Calculated properties

Calculations on a sheet of WMo2ReS8 with DFT-PBEsol yield a DOS near EF (about ±0.2 eV) of 0.592 states/eV per atom.
With HISS, we obtain for NbW5Mo2 (space group P4/mmm, tetragonal) a calculated energy gap of 0.00 eV.
With rev-vdW-DF2, we obtain for BaHfP2 (space group R-3m) (remark: doubtful: it includes the strain energy of another functional's geometry) a formation energy per atom of -1.18 eV per atom.
Calculations on CS2 (carbon disulfide) (space group P42/mnm, tetragonal) with r2SCAN+D3(BJ) yield an average volume per atom of 26.9 Å3/atom.
Calculations on Sc4NiPt2Co (space group R-3m, rhombohedral) with DFT-PBEsol yield a formation energy per atom of -0.83 eV per atom.
With MACE-MPA-0 (machine-learned potential), we obtain for BaGa2B2Se7 (space group R32, rhombohedral) an average volume per atom of 33.6 Å3/atom.
With DFT-r2SCAN, we obtain for Mo2Zn2C (space group P63/mmc) a density of 7.669 g/cm3, an average nearest-neighbor distance ⟨dNN⟩ of 2.318 Å, a lattice constant a of 2.989 Å, a cell parameter along the c axis of 18.73 Å and an average distance from the Zn site to its 10 nearest neighbors of 2.890 Å.
Calculations on ordered Sn0.4375Ge0.4375Si0.125 (space group P3m1, trigonal) (-3% biaxial strain parallel to (10-10), zero out-of-plane strain) with PET-MAD-S 1.6 (machine-learned potential) yield an E(ε) − E(0) of 20.94 meV per atom and a mean in-plane stress σ∥ (positive = tensile) of -4.325 GPa.
With AM05, we obtain for Nb3Cu (space group Cmmm, orthorhombic) (cell parameters taken from V3Cu) a DOS near EF (about ±0.2 eV) of 0.479 states/eV per atom and a ⟨vF⟩ of 6.148 10⁵ m/s.
With r2SCAN+D3(BJ), we obtain for TiSn3SSe7 (space group Pm, monoclinic) a min. Ti–1NN distance of 2.406 Å and a distance from Ti to its farthest first-shell neighbor of 2.687 Å.
With v2-sregTM, we obtain for Co3Pd (space group P63/mmc, hexagonal) (spin polarisation off) a DOS near EF (about ±0.2 eV) of 3.174 states/eV per atom.
With LDA (VWN), we obtain for ordered Hf0.125Zr0.125Ti0.75N (space group Fmmm, orthorhombic) a DOS near EF (about ±0.4 eV) of 0.407 states/eV per atom.
Calculations on B2Se3 (boron selenide) (space group P3121, trigonal) with DFT (LDA) yield an average electron effective mass of 1.17 m₀.
With DFT-PBEsol, we obtain for ordered Cd0.25Hg0.5Zn0.25Te (space group I-4, tetragonal) (+1.6% biaxial strain parallel to (001), zero out-of-plane strain) an E(ε) − E(0) of 4.354 meV per atom and a mean in-plane stress σ∥ (positive = tensile) of 1.375 GPa.
With PET-OMAD-S (machine-learned potential), we obtain for Mg2Zn4S5Te (space group P3, trigonal) (remark: without LO-TO splitting) a maximum zone-center phonon frequency (no LO-TO splitting) of 350 cm^-1.
With DFT-PBEsol, we obtain for ZnSiO3 (zinc metasilicate) (space group Ibam, orthorhombic) (-1% axial strain in the [001] direction) an ε(0) of 5.8.
Calculations on Ti3MoSi4C8 (space group R3m, rhombohedral) with optB88-vdW (remark: doubtful: it includes the strain energy of another functional's geometry) yield a formation energy per atom of -0.10 eV per atom.
With DFT-PBEsol, we obtain for LaAlP2O6 (space group R-3m, rhombohedral) (remark: doubtful) a hole eff. mass (directional harmonic avg.) of 1.823 m₀.
Calculations on MgCuHfO4 (space group Imma, orthorhombic) with DFT-r2SCAN yield a net magnetization of 0.14 μB/atom.
With DFT-r2SCAN, we obtain for Ga4AlN2As3 (space group R3m, rhombohedral) (at a pressure of 10 GPa) a lattice constant a of 3.554 Å, a cell parameter along the c axis of 44.54 Å, a density of 5.712 g/cm3, an average nearest-neighbor distance ⟨dNN⟩ of 2.125 Å, a min. As–1NN distance of 2.287 Å and a distance from As to its farthest first-shell neighbor of 2.376 Å.
With HSEsol, we obtain for BeHg4Te5 (space group I-4, tetragonal) (+2.4% biaxial strain parallel to (001), zero out-of-plane strain) a calculated minimum vertical band gap of 0.352 eV.
With DFT (LDA), we obtain for V9Nb2 (space group C2/m, monoclinic) (at a pressure of 6 GPa) a DOS near EF (about ±0.4 eV) of 1.547 states/eV per atom.
With DFT-r2SCAN, we obtain for LaErLi2Si2 (space group P-3m1, trigonal) a DOS near EF (about ±0.2 eV) of 0.370 states/eV per atom, a spin polarization ratio near the Fermi energy of -47.40 % and a maximum spin magnetic moment on a single atom of 2.977 μ_B.
Calculations on MnNi4Ge6 (space group I-42m, tetragonal) with GAM (remark: doubtful: it relaxed to a cell whose proportions differ from the given one's by over 8%) yield an average volume per atom of 15.4 Å3/atom.
Calculations on Al2Ga2BP5 (space group R3m) (R3m order with 43% unlike pairs) with DFT-HSE06 yield a lattice constant a of 3.739 Å, a cell parameter along the c axis of 46.16 Å, a density of 3.201 g/cm3 and an average nearest-neighbor distance ⟨dNN⟩ of 2.239 Å.
With DFT-r2SCAN, we obtain for VPO5 (space group C2/c) a VRH shear modulus G of 69.11 GPa, a Hill-averaged Young's modulus of 165.2 GPa, a ΔE (vs. P4/nmm phase) of 41.08 meV per atom, a νH of 0.195 and a polycrystalline longitudinal sound velocity of 7.288 km s⁻¹.
Calculations on Sb3Al5PAs7 (space group Pm) with DFT-PBEsol yield an optical reflectance for 589 nm light of 45.59 %, an optical constant n at 589 nm of 3.869, an extinction coefficient at 589 nm of 2.176, an optical constant n at 193 nm of 1.011 and an extinction coefficient at 193 nm of 2.358.
With PET-OMAD-S (machine-learned potential), we obtain for Zr2TiCN2 (space group P3m1) (remark: without LO-TO splitting) a maximum zone-center phonon frequency (no LO-TO splitting) of 617 cm^-1.
With AM05, we obtain for La2FeScSe6 (space group Fm-3m) a calculated energy gap of 0.00 eV.
With DFT (LDA), we obtain for In2PbCl2Br2 (space group C2/m, monoclinic) (biaxially strained by +1.2% in the (001) plane) an average electron effective mass of 0.54 m₀.
Calculations on La3LuBiSb3 (space group Amm2) (+1.5% biaxial strain in the (001) plane) with DFT-r2SCAN yield a distance from Bi to its farthest first-shell neighbor of 3.337 Å and a strain component in the direction normal to (001) of -1.063 %.
Calculations on LiAg2PSe4 (space group I-4) with PET-MAD-S 1.6 (machine-learned potential) yield a formation energy per atom of -0.40 eV per atom.